Computed values

| Compound | Symmetry | Case | Theory | Remark | Result |
|---|---|---|---|---|---|
| entrance-channel complex of the gas-phase RuCl2(CO)2 + HI → RuHCl2I(CO)2 oxidative addition | - | total electron spin 0 | ωB97M-V//ωB97X-D3(BJ) | not checked against measurements | relative enthalpy at 298 K (vs. separated reactants) -69.5 kJ mol⁻¹ |
| In-Ga-Zn oxide (amorphous, 2:1:3 metal atomic ratio) | - | mean spectrum of 8 random O atoms, quenched sample no. 3, free of defects, convolved with a 1 eV broadening function, energies calibrated on the observed peak of ZnO | LAK with a full core hole on r²SCAN geometries | not checked against measurements; a learned potential made the glass | O K-edge XAS peak cross-section (1st of 2 peaks) 0.98 Mb; oxygen K-edge photoabsorption cross section at peak 2 of 2 0.76 Mb |
| bare, unpassivated (100) TiN | - | C atom (in CH3; bonded to 3 H, and to Ti of the surface) of the adsorbed product of the step GaMe3 → GaMe2* + Me*, adsorbed at a surface density of 0.86 × 10¹⁴ per cm² | RPBE ΔSCF on r²SCAN+rVV10 geometries | its lab check passed, but had no case like this; the program warned about the relaxation's electronic state; the product may have lower forms | BE(C 1s) relative to the Fermi edge with single-line experimental calibration 283.08 eV |
| pristine wurtzite ZnO(10-10) | - | ligand transfer O* + BF3 → O-BF2* + F*, which hands F to a top Zn atom (originally bonded to 3 O), in-plane supercell area: 1.34 nm2 | transition-state theory on r²SCAN+rVV10 | not checked against measurements; a higher saddle may lie on the way; the saddle covers only a later part of the step | log10 of the surface reaction rate constant in s⁻¹ at 150 °C, from the adsorbed state 7.3; log10 of the surface reaction rate constant in s⁻¹ at 250 °C, from the adsorbed state 8.5; log10 of the surface reaction rate constant in s⁻¹ at 350 °C, from the adsorbed state 9.2 |
| 4H-SiC | P63mc | W on C's site, 4H polytype, hexagonal (h) C site, charge +2, W relaxed off the site, like an interstitial beside a vacancy, no free-carrier scattering, 1e20 defects/cm³ | r²SCAN + T-matrix and Boltzmann transport | this method missed its lab check on dopants that give free carriers; the defect's scattering is probably a little low | κ_lat perpendicular to c at 300 K 86.0 W/(m·K); lattice thermal conductivity along the c axis at 300 K 81.9 W/(m·K) |
| amorphous In-Ga-Zn oxide (In:Ga:Zn = 1:2:1) | - | O atom (bonded to 2 In and 1 Ga; 3.60 Å from the defect) at an O vacancy holding one H (charge -1; as H on metal; the missing O was bonded to 2 In and 1 Ga; nearest metals Zn at 1.6 Å, Ga at 1.7 Å, In at 2.3 Å, In at 2.5 Å and In at 3.7 Å) | r2SCAN | not checked against measurements; a learned potential made the glass; metals trap two of the electrons, and in HSE06 such forms are almost never as stable as charge +1; without the cell's charged background, about 0.2 eV higher per unit of positive charge; with the core hole its sign may differ | O 1s BE shift (initial state only) vs. mean O BE of the defect-free film -0.24 eV; initial-state O 1s core-level binding energy shift relative to the same atom in the defect-free structure -0.01 eV |
| Ga-Zn-O in the amorphous phase (Ga:Zn at. ratio 5:1) | - | Ga atom (with a share of the trapped electrons; neighbours O at 1.82, 1.85, 1.90 and 1.91 Å; nearest metal Ga at 2.80 Å; 2.4 Å from the defect) at an O vacancy (charge 0; the missing O was bonded to 3 Ga; nearest metals Ga at 1.5 Å, Ga at 1.8 Å, Ga at 2.4 Å, Zn at 3.2 Å and Ga at 3.5 Å) | LAK ΔSCF on r²SCAN geometries | not checked against measurements; a learned potential made the glass | Ga 2p core-level binding energy shift relative to the Ga average in the defect-free film 0.05 eV |
| single Fe adatom on the Ir(100) surface | - | - | r²SCAN+rVV10 | this method missed its lab check on barriers | minimum activation energy for surface diffusion by hopping 1.085 eV; activation barrier for atomic exchange between the adatom and the surface layer 1.498 eV |
| In-Ga-Zn oxide (amorphous, 5:1:6 metal atomic ratio) | - | O atom (bonded to 3 In and 1 Zn; 3.97 Å from the defect) at interstitial H (charge -1; as H on metal; nearest metals Zn at 1.6 Å, Zn at 1.7 Å, In at 3.1 Å, In at 3.4 Å and Zn at 3.4 Å) | HSE06 on r²SCAN geometries | such values missed their lab check; a learned potential made the glass; usually not the lowest form at this charge; includes a lasting rearrangement of the glass | ¹⁷O QCC (C_Q) 3.76 MHz |
| vapor-phase conversion of Rh(C2H5)2Cl and Zn(C2H5)2 into Rh(C2H5)3 and Zn(C2H5)Cl by exchange of ligands | - | - | ωB97M-V//ωB97X-D3(BJ) | not checked against measurements; the saddle lies below the separated products | enthalpy of activation at 298 K (singlet pathway, from separated reactants) -64.9 kJ mol⁻¹ |
| amorphous SiO2 film surface carrying 4.1 fluorine atoms per nm² | - | etch step (*O)SiF3 + Cl(g) → *O• + SiClF3(g) (Cl• breaking the last Si-O back bond, from the Si side; once the site has reacted with 2 HF), Si site, starting bonds (Å): F 1.56, F 1.57, F 1.57, O 1.60, cell 1.45 nm² | RPBE//r²SCAN+rVV10 | r2SCAN+rVV10 missed its lab check on barriers; one patch of a glass that a learned potential made; one site of one small amorphous model; semilocal DFT tends to lower or remove radicals' barriers; the surface is metastable, as it has a lower form; without the halogen atom's spin-orbit coupling | transition-state energy vs. reactants at infinite separation 1.39 eV |
| product complex of the vapor-phase ligand redistribution SiH2F2 + AlH3 → SiH3F + AlH2F | - | total electron spin 0 | r²SCAN-D4//ωB97X-D3(BJ) | not checked against measurements | relative enthalpy at 298 K (vs. separated reactants) -93.4 kJ mol⁻¹ |
| zinc-blende Si0.5Ge0.5 | - | Sn dopant on a Ge site next to the Si vacancy, an ordered alloy, charge -1, spin 1/2, about Cs symmetry, nucleus: Ge with 3 Si at 2.40 to 2.46 Å and 1 Sn at 2.94 Å, 3.75 Å from the atom with the most spin | PBEsol on HSE06 geometries | sensitive to the k-mesh; rough, as it's sensitive to the k-mesh; the isotropic part lacks core polarization | isotropic hyperfine coupling A_iso of the ⁷³Ge nucleus 11.1 MHz; b(⁷³Ge) (hyperfine tensor with A∥ = a + 2b) 0.60 MHz |
| bare Pt(111) surface | - | reaction MoO2Cl* → MoO2* + Cl* (further dissociation; following MoO2Cl2 → MoO2Cl* + Cl*; the grafted Mo is bonded to three Pt of the surface), 1.07 nm² simulation cell | RPBE//r²SCAN+rVV10 | not checked against measurements; its electronic state is in doubt | activation energy (largest minimum-to-saddle rise) 0.73 eV; reverse activation barrier, largest minimum-to-saddle rise 0.06 eV |
| amorphous In-Zn oxide (In:Zn = 1:5) | - | Zn atom (bonded to 4 O at 1.98 to 2.02 Å) (the lower in coupling of 2 such), defect-free, quenched sample 5 | HSE06 on r²SCAN geometries | such values missed their lab check; a learned potential made the glass | nuclear quadrupole coupling constant C_Q of ⁶⁷Zn -14.0 MHz |
| Ga-Zn-O in the amorphous phase (Ga:Zn at. ratio 1:1) | - | Ga atom (neighbours O at 1.83, 1.87, 1.88 and 2.03 Å; nearest metal Zn at 2.89 Å; 2.4 Å from the defect) at interstitial H (charge +1; as a hydroxyl; nearest metals Ga at 2.4 Å, Ga at 2.4 Å, Zn at 2.5 Å, Zn at 2.6 Å and Zn at 2.9 Å) | LAK ΔSCF on r²SCAN geometries | not checked against measurements; a learned potential made the glass; without the cell's charged background, about 0.2 eV higher per unit of positive charge | Ga 2p core-level binding energy shift relative to the Ga average in the defect-free film 0.63 eV |